Computed values

With DFT-r2SCAN, we obtain for the (010) surface of Ag2Ni3Sn2 (Cm) (10.0 Å film) a surface energy of 1.1 J/m².

With PET-OMat-S (machine-learned potential), we obtain for the (010) CoZrH$_3$ surface (Cmcm) (5.1 Å thin film) a surface energy of 1.8 J/m².

With rev-vdW-DF2, we obtain for the (11$\bar{2}$0) WTaN$_2$ surface (P$\bar{6}$m2) (7.2 Å thin film) (remark: doubtful: it includes the strain energy of another functional's geometry) a surface energy of 2.6 J/m².

Calculations on the (001) Al$_{12}$Ta surface (Im$\bar{3}$) (11.5 Å thin film) with DFT-PBE yield a surface energy of 1.1 J/m².

In experiments on Mo (bcc, Im-3m), the mean surface energy is 2.2 J/m². With DFT-PBE, we obtain for the (111) Mo surface (7.2 Å thin film) (remark: doubtful: it includes the strain energy of another functional's geometry) a surface energy of 3.1 J/m².

With WC, we obtain for the (11$\bar{2}$0) Ti$_2$CN surface (R$\bar{3}$m) (4.5 Å thin film) (remark: doubtful: it includes the strain energy of another functional's geometry) a surface energy of 3.7 J/m².

With MACE-MPA-0 (machine-learned potential), we obtain for the (11$\bar{2}$0) O3-CoNaO$_2$ surface (R$\bar{3}$m) (8.8 Å thin film) a surface energy of 1.0 J/m².

With DFT-r2SCAN, we obtain for the (10$\bar{1}$1) ilmenite-type MgGeO$_3$ surface (R$\bar{3}$) (8.2 Å thin film) (remark: doubtful: it includes the strain energy of another functional's geometry) a surface energy of 1.9 J/m².